Formula & Case & Functional & Remark & Initial-state contribution to the Ga 1s binding energy shift from the average over Ga atoms in the defect-free film [eV] & Ga 1s binding energy shift without final-state effects, relative to the same atom in the absence of the defect [eV] \\
\hline
amorphous In-Ga mixed oxide with a molar In-to-Ga ratio of 1:5 & Ga atom (bonded to 5 O; 3.08 Å from the defect) at interstitial H (charge -1; as H on metal; nearest metals Ga at 1.6 Å, Ga at 1.7 Å, Ga at 2.7 Å, Ga at 3.1 Å and Ga at 3.1 Å) & DFT (r2SCAN) & not checked against measurements; a learned potential made the glass; usually not the lowest form at this charge; without the cell's charged background, about 0.2 eV higher per unit of positive charge; with the core hole its sign may differ & -0.25 & -0.12 \\
amorphous Ga-Zn oxide (Ga:Zn = 5:1) & Ga atom (bonded to 5 O; 3.92 Å from the defect) at an O vacancy holding two H (charge +2; as one H on metal and a hydroxyl; the missing O was bonded to 3 Ga; nearest metals Ga at 1.9 Å, Ga at 2.0 Å, Ga at 2.1 Å, Zn at 3.0 Å and Ga at 3.1 Å) & DFT (r2SCAN) & not checked against measurements; a learned potential made the glass; without the cell's charged background, about 0.2 eV higher per unit of positive charge; with the core hole its sign may differ & -0.27 & 0.08 \\